compound & system & functional & remark & energy of solution of rutile TiO$_2$ with formation of monoclinic HfO$_2$ [eV per Ti] \\
\hline
a free-standing (-111) film of 6 cation layers cut from monoclinic (P21/c) Hf0.5Zr0.5O2 & Hf and Zr in alternate planes, with 2 H2O taken up on each face, doped with 1 Ti for Hf per 44 Å² cell, dopants in the outermost cation layer at the face with the higher vacuum level before doping & r2SCAN on r2SCAN+rVV10 geometries & not checked against measurements & 0.179 \\